DFT results

With PBEsol on HSE06 geometries, we obtain for the Ca(Al)–Li(Al) complex in wurtzite AlN in P63mc (charge 0, spin 1/2, about C1 symmetry, nucleus: Li with 4 N at 1.87 to 2.04 Å, part of the defect, 2.04 Å from the atom with the most spin) (remark: the sign means little, as η is near 1) a ⁷Li quadrupolar coupling constant CQ of 0.38 MHz.